Calculations on a sheet of FeCl2 (on the lattice of MgCl2) with PBEsol yield a mean nearest-neighbor separation of 2.469 Å, a thickness t measured between outermost atomic centres of 2.648 Å and a mean distance d_avg of the 6 nearest atoms from the Fe site of 2.469 Å. Calculations on MgZn4O5 in R-3m ([0001], [11-20] shear strain component = +1.12%) with PBE yield a mean nearest-neighbor separation of 2.146 Å, a d_min(Zn–first shell) of 2.155 Å and a longest Zn–X distance (X = first-shell neighbor) of 2.191 Å. With PBE, we obtain for GeSiO4 in P2/c (+2% biaxial strain in the (001) plane, other dimensions held) a mean nearest-neighbor separation of 1.816 Å, a d_min(Ge–first shell) of 1.885 Å and a longest Ge–X distance (X = first-shell neighbor) of 2.024 Å. With r2SCAN, we obtain for a sheet of YGe2SbS5 a mean nearest-neighbor separation of 2.680 Å, a thickness t measured between outermost atomic centres of 12.50 Å, a unit cell dimension a of 3.911 Å and a mean distance d_avg of the 6 nearest atoms from the Y site of 2.752 Å. With PBE, we obtain for Sr2CuO3 in Immm (on the lattice of Sr2PdO3) a mean nearest-neighbor separation of 2.186 Å and a mean distance d_avg of the 4 nearest atoms from the Cu site of 1.998 Å. With PBE, we obtain for HfZr4C2N3 in R-3m (uniaxial ε_[0001] = +3.6%, ε_⊥ = 0) a mean nearest-neighbor separation of 2.317 Å, a d_min(C–first shell) of 2.327 Å and a longest C–X distance (X = first-shell neighbor) of 2.328 Å. With PBE, we obtain for Ba2LaIrO6 in R-3 (+2.4% biaxial strain in the (0001) plane, other dimensions held) a mean nearest-neighbor separation of 2.232 Å, a d_min(O–first shell) of 2.009 Å and a longest O–X distance (X = first-shell neighbor) of 2.009 Å. Calculations on CrGeTe2 in Pnnm (biaxially strained by +1.6% in the (001) plane, cell otherwise fixed) with PBE yield a mean nearest-neighbor separation of 2.890 Å, a d_min(Ge–first shell) of 2.970 Å and a longest Ge–X distance (X = first-shell neighbor) of 3.020 Å. Calculations on BeZn4S5 in I-4m2 (on the lattice of BeZn4Se5) with PBE yield a mean nearest-neighbor separation of 2.419 Å and a mean distance d_avg of the 4 nearest atoms from the S site of 2.435 Å. Calculations on a nanosheet of Zr2SSe3 with r2SCAN yield a mean nearest-neighbor separation of 2.630 Å, a thickness t measured between outermost atomic centres of 3.161 Å, a unit cell dimension a of 6.546 Å, a b of 7.562 Å and a mean distance d_avg of the 6 nearest atoms from the Zr site of 2.666 Å. With rev-vdW-DF2, we obtain for Ge2In2STe4 in R3m (lattice parameters set to Ge2Bi2STe4 values) a mean nearest-neighbor separation of 2.854 Å and a mean distance d_avg of the 6 nearest atoms from the In site of 3.037 Å. Calculations on MnPtAs in P42/mmc (lattice parameters set to MnPtSb values) with r2SCAN yield a mean nearest-neighbor separation of 2.718 Å and a mean distance d_avg of the 10 nearest atoms from the As site of 2.969 Å. With PBEsol, we obtain for Pb3Sn2TiO9 in Pm (biaxially strained by +1.6% in the (001) plane, cell otherwise fixed) a mean nearest-neighbor separation of 2.069 Å, a d_min(Pb–first shell) of 2.357 Å and a longest Pb–X distance (X = first-shell neighbor) of 2.694 Å. With PBEsol, we obtain for WS2 in I-42d (lattice parameters set to SnS2 values) a mean nearest-neighbor separation of 2.259 Å and a mean distance d_avg of the 4 nearest atoms from the W site of 2.259 Å. Calculations on a nanosheet of InTe (-2% in-plane biaxial strain) with PBE yield a mean nearest-neighbor separation of 2.838 Å, a thickness t measured between outermost atomic centres of 5.687 Å, a d_min(In–first shell) of 2.814 Å and a longest In–X distance (X = first-shell neighbor) of 2.862 Å. With PBEsol, we obtain for SrHg in Pm-3m (remark: doubtful) a mean nearest-neighbor separation of 3.408 Å and a mean distance d_avg of the 8 nearest atoms from the Hg site of 3.408 Å. Calculations on wurtzite GaAs in P63mc (-2.25% uniaxial strain along [11-20], other dimensions held) with LDA yield a mean nearest-neighbor separation of 2.412 Å, a d_min(As–first shell) of 2.412 Å and a longest As–X distance (X = first-shell neighbor) of 2.435 Å. Calculations on CuGeO2 in Cmc21 (biaxially strained by -3% in the (001) plane, cell otherwise fixed) with PBE yield a mean nearest-neighbor separation of 1.927 Å, a d_min(Cu–first shell) of 1.957 Å and a longest Cu–X distance (X = first-shell neighbor) of 2.051 Å. Calculations on Tl3SbS3 in R3m ([0001], [1-100] shear strain component = +2.25%) with PBEsol yield a mean nearest-neighbor separation of 2.681 Å, a d_min(S–first shell) of 2.455 Å and a longest S–X distance (X = first-shell neighbor) of 2.456 Å. With PBEsol, we obtain for SnGe3Se4 in Cm ([001], [010] shear strain component = +6.75%) a mean nearest-neighbor separation of 2.664 Å, a d_min(Se–first shell) of 2.624 Å and a longest Se–X distance (X = first-shell neighbor) of 3.269 Å. With PBE+D3(BJ), we obtain for NbW3S5Se3 in Pm (biaxially strained by +2.25% in the (001) plane, cell otherwise fixed) a mean nearest-neighbor separation of 2.463 Å, a d_min(Nb–first shell) of 2.454 Å and a longest Nb–X distance (X = first-shell neighbor) of 2.574 Å. Calculations on InWO3 in Pm-3m (+1.5% uniaxial strain along [001], other dimensions held) with PBEsol yield a mean nearest-neighbor separation of 2.150 Å, a d_min(In–first shell) of 2.801 Å and a longest In–X distance (X = first-shell neighbor) of 2.822 Å. Calculations on a nanosheet of Ge4SeS7 with PBEsol yield a mean nearest-neighbor separation of 2.414 Å, a thickness t measured between outermost atomic centres of 2.941 Å, a unit cell dimension a of 6.834 Å and a mean distance d_avg of the 6 nearest atoms from the Ge site of 2.423 Å. With PBE+D3(BJ), we obtain for In3GaTe4 in P3m1 (+2% biaxial strain in the (0001) plane, other dimensions held) a mean nearest-neighbor separation of 2.779 Å, a d_min(Ga–first shell) of 2.637 Å and a longest Ga–X distance (X = first-shell neighbor) of 2.764 Å. Calculations on a nanosheet of HfMoS4 (+1.5% in-plane biaxial strain) with PBEsol yield a mean nearest-neighbor separation of 2.444 Å, a thickness t measured between outermost atomic centres of 3.119 Å, a d_min(Hf–first shell) of 2.507 Å and a longest Hf–X distance (X = first-shell neighbor) of 2.580 Å. With PBEsol, we obtain for Mo3SiC4 in P-43m (lattice parameters set to Sn3SiC4 values) a mean nearest-neighbor separation of 2.064 Å and a mean distance d_avg of the 4 nearest atoms from the Mo site of 2.129 Å. Calculations on Y2Sc2AlInN6 in P2/m (-4.5% biaxial strain in the (001) plane, other dimensions held) with r2SCAN yield a mean nearest-neighbor separation of 2.203 Å, a d_min(N–first shell) of 2.126 Å and a longest N–X distance (X = first-shell neighbor) of 2.313 Å. Calculations on HfGe3O8 in Cm with PBEsol (remark: doubtful) yield a mean nearest-neighbor separation of 1.846 Å and a unit cell dimension a of 12.16 Å. Calculations on TiNiCo2Si2 in P21/c (+2.4% shear strain between [100] and [010]) with PBEsol yield a mean nearest-neighbor separation of 2.294 Å, a d_min(Ti–first shell) of 2.557 Å and a longest Ti–X distance (X = first-shell neighbor) of 2.798 Å. Calculations on PbTiO3 in Pm-3m (lattice parameters set to PbHfO3 values) with PBE yield a mean nearest-neighbor separation of 2.250 Å and a mean distance d_avg of the 6 nearest atoms from the Ti site of 2.078 Å. Calculations on Cd4TeS3 in P-43m (+2.4% uniaxial strain along [111], other dimensions held) with PBEsol yield a mean nearest-neighbor separation of 2.593 Å, a d_min(S–first shell) of 2.565 Å and a longest S–X distance (X = first-shell neighbor) of 2.579 Å. Calculations on K2O6IBr in Cm with PBEsol (remark: doubtful) yield a mean nearest-neighbor separation of 1.980 Å.